DFT results

Al3GeRu4 (space group Pmmm, no. 47) was studied in r²SCAN, where its G-modulus equals 118 GPa and its elastic modulus (E) equals 303 GPa.
Bi4Ni (space group P4/nbm, no. 125) was studied in r2SCAN+rVV10, where its net spin moment equals 0.0 μB per atom.
the AgS6Ti3 (2-1-12) surface (space group P-31m, no. 162) was studied in r²SCAN, where its work function φ equals 5.3 eV.
Within QSGW with the vertex, AsCs2P2 (space group Fmmm, no. 69) is found to have a fundamental gap from vertex-corrected quasiparticle self-consistent GW of 1.83 eV and an Eg^dir (QSGW + vertex) of 2.01 eV.
Within the study of a defect (r2SCAN+rVV10, against HSE06's band edges), Pd_Ag in Ag3AlS6Sb2 (space group R-3, no. 148) is found to have a defect formation energy (DFE) with EF at the center of the band gap, under defect-favoring growth conditions of 0.58 eV.
TlAg6Cu6Al11S24 (space group P1) was studied in r2SCANh, where its calculated fundamental gap including spin–orbit effects equals 1.07 eV and its formation energy ΔEcp relative to the most competing phases equals 64 meV per atom.
Sr6Cu7Mn4O10S6 (space group Cmm2) was studied in r²SCAN, where its net spin moment equals 0.0 μB per atom.
Within r2SCAN+rVV10, B7Ir4LiN7NaPbPt2Te12 (space group P3, no. 143) is found to have an atomic volume of 20 Å3/atom.